{"formula": "HfTaSi", "sg": "Fmmm", "case": "(110)-oriented surface, t_film = 4.5 Å", "xc": "SevenNet-l3i5 (machine-learned potential)", "surface formation energy [J m⁻²]": 2.05}
{"formula": "CaC2-type strontium carbide", "case": "(110)-oriented surface, t_film = 5.8 Å", "xc": "r2SCAN", "surface formation energy [J m⁻²]": 0.41}
{"formula": "PdNiGeSi", "sg": "Pmn2_1", "case": "(100)-oriented surface, t_film = 8.4 Å", "xc": "PBE", "surface formation energy [J m⁻²]": 1.27}
{"formula": "AgAl3", "sg": "C2/m", "case": "(010) surface, 7.4 Å film", "xc": "PBE+D3(BJ)", "surface formation energy [J m⁻²]": 1.29}
{"formula": "ScAuGe", "sg": "P6_3mc", "case": "(11-20)-oriented surface, t_film = 6.5 Å", "xc": "PBE", "surface formation energy [J m⁻²]": 1.26}
{"formula": "HFeSe2", "sg": "Pnma", "case": "(100) surface, 17.9 Å film", "xc": "PBEsol", "remark": "doubtful", "surface formation energy [J m⁻²]": 0.56}
{"formula": "Pb2TeS", "sg": "R-3m", "case": "(11-20) surface, 10.9 Å film", "xc": "PBEsol", "surface formation energy [J m⁻²]": 0.47}
{"formula": "Al6SbAs5", "sg": "P31m", "case": "(10-10) surface, 12.2 Å film", "xc": "PBEsol", "surface formation energy [J m⁻²]": 0.71}
{"formula": "SrFePdGe2", "sg": "I-4m2", "case": "(100)-oriented surface, t_film = 6.4 Å", "xc": "MACE-MPA-0 (machine-learned potential)", "surface formation energy [J m⁻²]": 1.02}
{"formula": "MoGeC2", "sg": "P3m1", "case": "(11-20)-oriented surface, t_film = 4.8 Å", "xc": "PBE", "remark": "doubtful: it includes the strain energy of another functional's geometry", "surface formation energy [J m⁻²]": 1.61}
{"formula": "SrPtIn2", "sg": "Cmcm", "case": "(001)-oriented surface, t_film = 12.0 Å", "xc": "PBE", "surface formation energy [J m⁻²]": 0.79}
{"formula": "tetragonal barium tungstate", "case": "(001)-oriented surface, t_film = 9.7 Å", "xc": "PET-MAD-S 1.6 (machine-learned potential)", "surface formation energy [J m⁻²]": 0.47}
{"formula": "RhRu2", "sg": "P-3m1", "case": "(10-10)-oriented surface, t_film = 11.7 Å", "xc": "PET-MAD-S 1.6 (machine-learned potential)", "surface formation energy [J m⁻²]": 2.94}
{"formula": "fcc lanthanum", "case": "(001)-oriented surface, t_film = 20.6 Å", "xc": "r2SCAN", "surface formation energy [J m⁻²]": 0.74}
{"formula": "AgCuO2", "sg": "C2/m", "case": "(010)-oriented surface, t_film = 4.2 Å", "xc": "PBE", "surface formation energy [J m⁻²]": 1.43}
{"formula": "LuNi4As2", "sg": "P4_2/mnm", "case": "(001)-oriented surface, t_film = 5.6 Å", "xc": "PBEsol", "surface formation energy [J m⁻²]": 1.84}
{"formula": "rutile (titanium dioxide)", "case": "(001)-oriented surface, t_film = 8.8 Å", "xc": "Buckingham (force field)", "surface formation energy [J m⁻²]": 2.39, "measured": "TiO2 (rutile, P42/mnm): mean surface energy 2.2 J/m² (calorimetry)"}
{"formula": "Na2S (sodium sulphide)", "sg": "Fm-3m", "case": "(110)-oriented surface, t_film = 15.8 Å", "xc": "MACE-MPA-0+D3(BJ) (machine-learned potential)", "surface formation energy [J m⁻²]": 0.64}
{"formula": "beta-germanium nitride", "case": "(0001)-oriented surface, t_film = 6.2 Å", "xc": "r2SCAN", "remark": "doubtful: it includes the strain energy of another functional's geometry", "surface formation energy [J m⁻²]": 2.19}
{"formula": "ZrSi2-type hafnium disilicide", "case": "(001)-oriented surface, t_film = 9.1 Å", "xc": "MACE-MPA-0 (machine-learned potential)", "surface formation energy [J m⁻²]": 1.84}
{"formula": "α-WB", "sg": "I41/amd", "case": "(110) surface, 5.6 Å film", "xc": "PBE", "surface formation energy [J m⁻²]": 2.58}
{"formula": "LaYO3 (lanthanum yttrium oxide)", "sg": "P2_1/m", "case": "(010)-oriented surface, t_film = 3.7 Å", "xc": "LDA", "surface formation energy [J m⁻²]": 1.19}
{"formula": "α-quartz GeO2", "sg": "P3121", "case": "(0001) surface, 13.3 Å film", "xc": "r2SCAN+SOC", "remark": "doubtful: it includes the strain energy of another functional's geometry", "surface formation energy [J m⁻²]": 0.79}
{"formula": "ordered NiGe0.5Si0.5", "sg": "Pmn2_1", "case": "(100)-oriented surface, t_film = 5.1 Å", "xc": "PBE", "surface formation energy [J m⁻²]": 1.53}
{"formula": "ordered Mg0.75Zn0.25O", "sg": "R-3m", "case": "(11-20)-oriented surface, t_film = 4.5 Å", "xc": "MACE-MPA-0 (machine-learned potential)", "surface formation energy [J m⁻²]": 1.94}
{"formula": "HfSiO", "sg": "P4/nmm", "case": "(100)-oriented surface, t_film = 4.9 Å", "xc": "PBEsol", "surface formation energy [J m⁻²]": 1.52}
{"formula": "ordered W0.5Mo0.5", "sg": "Cmmm", "case": "(010)-oriented surface, t_film = 9.0 Å", "xc": "r2SCAN", "remark": "doubtful: it includes the strain energy of another functional's geometry", "surface formation energy [J m⁻²]": 3.25}
{"formula": "ordered Hf0.5Ti0.5O2", "sg": "C2/m", "case": "(100)-oriented surface, t_film = 10.2 Å", "xc": "MACE-MPA-0 (machine-learned potential)", "surface formation energy [J m⁻²]": 0.89}
{"formula": "YPtSb (yttrium platinum antimonide)", "sg": "F-43m", "case": "(110)-oriented surface, t_film = 13.8 Å", "xc": "r2SCAN", "surface formation energy [J m⁻²]": 1.25}
{"formula": "VNbSe4", "sg": "Cmmm", "case": "(100)-oriented surface, t_film = 13.0 Å", "xc": "PBEsol", "surface formation energy [J m⁻²]": 0.46}
{"formula": "MgC2 (magnesium acetylide)", "sg": "I4/mmm", "case": "(001)-oriented surface, t_film = 11.2 Å", "xc": "PBE", "remark": "doubtful: it includes the strain energy of another functional's geometry", "surface formation energy [J m⁻²]": 0.97}
{"formula": "TiIrO4", "sg": "P2_1/c", "case": "(010)-oriented surface, t_film = 7.3 Å", "xc": "MACE-MPA-0 (machine-learned potential)", "surface formation energy [J m⁻²]": 1.17}